crystal; symmetry; theory; remark; ΔH_mix relative to MgCN2 (R-3m) and MgGeN2 (R-3m) [meV atom⁻¹]
Mg3Ge2CN6; #12; PET-OMAD-S (machine-learned potential); doubtful: the cell and its end members may not have kept one structure; 361.8